Calculated properties

According to vdW-DF, a Cd substitutional on Cu (Cd<sub>Cu</sub>) in Cu<sub>4</sub>LiY (No. 216) (sublattice concentration 1/16) has an electronic density of states near the Fermi level (within about 0.4 eV) of 0.483 states/eV per atom.
At the DFT (PBEsol) level, As<sub>4</sub>Ga<sub>4</sub>ScTa<sub>2</sub>Y (No. 21) shows an electronic density of states near the Fermi level (within about 0.4 eV) of 0.440 states/eV per atom and an E<sub>mix</sub> (ref. ScTaGa<sub>2</sub>As<sub>2</sub> and YTaGa<sub>2</sub>As<sub>2</sub>, both F222) of 1.228 meV atom⁻¹.
At the DFT-LDA level, a neutral Si vacancy (next to 3 Si and 1 Sn) in Si3Ge2Sn (P3m1) (24-atom cell) shows an electronic density of states near the Fermi level (within about 0.4 eV) of 0.274 states/eV per atom.
According to r2SCAN meta-GGA, a neutral Al vacancy (next to 8 Al and 4 Mg) in MgAl3 (Cmmm) (32-atom cell) (remark: doubtful: the k-mesh, or the interpolation on it, may be too coarse) has an electronic density of states near the Fermi level (within about 0.4 eV) of 0.374 states/eV per atom.
According to r2SCAN meta-GGA, a neutral Hf-site vacancy (V<sub>Hf</sub>) in CHfN<sub>3</sub>Ti<sub>3</sub> (No. 160) (calculated in a cell of 32 atoms) has an electronic density of states near the Fermi level (within about 0.4 eV) of 0.312 states/eV per atom.
At the LAK level, a substitutional Mn atom (Mn<sub>Nb</sub>) in niobium (Nb) (12.5% Mn-doped) shows an electronic density of states near the Fermi level (within about 0.4 eV) of 1.218 states/eV per atom.
At the DFT (PBEsol) level, HfZrCSe (R3m) (under -2.4% of biaxial strain in the (0001) plane) shows an electronic density of states near the Fermi level (within about 0.4 eV) of 0.314 states/eV per atom.
At the DFT-LDA level, Ge<sub>5</sub>Si<sub>3</sub> (No. 1) shows an electronic density of states near the Fermi level (within about 0.4 eV) of 0.152 states/eV per atom and a ΔH<sub>mix</sub> from the Ia-3 end members Si and Ge of 15.89 meV atom⁻¹.
According to DFT-LDA, a neutral As-on-In antisite defect (As<sub>In</sub>) (site 1 of 6) in As<sub>3</sub>In<sub>6</sub>PSb<sub>2</sub> (No. 156) (calculated in a cell of 36 atoms) has an electronic density of states near the Fermi level (within about 0.4 eV) of 0.497 states/eV per atom.
At the optB88-vdW level, a neutral W-on-Se antisite defect (W<sub>Se</sub>) in NbS<sub>3</sub>SeW (No. 156) (calculated in a cell of 24 atoms) (remark: doubtful: the average over energy may be far from the value at the Fermi level itself, and can even change the other way) shows an electronic density of states near the Fermi level (within about 0.4 eV) of 0.459 states/eV per atom.
At the PBE+D3(BJ) level, a neutral C-site vacancy (V<sub>C</sub>) in CGeSn<sub>2</sub> (No. 115) (calculated in a cell of 32 atoms) shows an electronic density of states near the Fermi level (within about 0.4 eV) of 0.301 states/eV per atom.
According to DFT-LDA, a Cd substitutional on Li (Cd<sub>Li</sub>) in AuLiSn<sub>2</sub> (No. 164) (sublattice concentration 1/9) has an electronic density of states near the Fermi level (within about 0.4 eV) of 0.343 states/eV per atom.
At the DFT (PBE) level, a two-dimensional crystal of SSe<sub>7</sub>Sn<sub>2</sub>Ta<sub>2</sub> shows an electronic density of states near the Fermi level (within about 0.4 eV) of 0.333 states/eV per atom.
At the DFT (PBE) level, a F substitutional on C (F<sub>C</sub>) in C<sub>2</sub>HfZr (No. 166) (7.14% F-doped) shows an electronic density of states near the Fermi level (within about 0.4 eV) of 0.196 states/eV per atom.
According to DFT (PBEsol), a neutral O vacancy (next to 1 Nb and 2 V) in NbVO4 (I41md) (36-atom cell) has an electronic density of states near the Fermi level (within about 0.4 eV) of 0.447 states/eV per atom, a spin polarisation of the electronic states near the Fermi level of 46.59 %, a total magnetization of the cell of 11.44 Bohr magnetons and a maximum site-projected spin moment of 1.387 Bohr magnetons.
At the DFT (PBE) level, Li<sub>7</sub>Sn<sub>2</sub> (No. 65) shows an electronic density of states near the Fermi level (within about 0.4 eV) of 0.173 states/eV per atom.
At the PBEsol+D3 level, In<sub>2</sub>S<sub>2</sub>Te (No. 44) shows an electronic density of states near the Fermi level (within about 0.4 eV) of 0.171 states/eV per atom.
According to DFT (PBE), a Mn substitutional on Ti (Mn<sub>Ti</sub>) in O<sub>4</sub>TaTi (No. 109) (25% Mn-doped) (remark: doubtful) has an electronic density of states near the Fermi level (within about 0.4 eV) of 0.293 states/eV per atom and a spin polarisation of the electronic states near the Fermi level of 56.56 %.
According to DFT-LDA, CHfN<sub>2</sub>Zr<sub>2</sub> (No. 156) has an electronic density of states near the Fermi level (within about 0.4 eV) of 0.292 states/eV per atom.
At the DFT-LDA level, a neutral Nb-site vacancy (V<sub>Nb</sub>) in NbO<sub>4</sub>W (No. 187) (calculated in a cell of 24 atoms) (remark: doubtful) shows an electronic density of states near the Fermi level (within about 0.4 eV) of 0.174 states/eV per atom.
At the r2SCAN meta-GGA level, an In substitutional on Bi (In<sub>Bi</sub>) (site 2 of 3) in trigonal platinum dibismuthide (No. 157) (sublattice concentration 1/18) shows an electronic density of states near the Fermi level (within about 0.4 eV) of 0.389 states/eV per atom.
According to r2SCAN meta-GGA, Zn substituting for Si (10-fold site) in CoNiSi4 (R-3m) (1 in 16) has an electronic density of states near the Fermi level (within about 0.4 eV) of 0.251 states/eV per atom.
At the optB88-vdW level, MoSiC2 (R3m) shows an electronic density of states near the Fermi level (within about 0.4 eV) of 0.492 states/eV per atom.
At the PW91 level, a neutral Si vacancy (next to 4 Ni, 2 Pt and 2 Si) in Pt2Ni2GeSi3 (Pm) (32-atom cell) shows an electronic density of states near the Fermi level (within about 0.4 eV) of 0.270 states/eV per atom.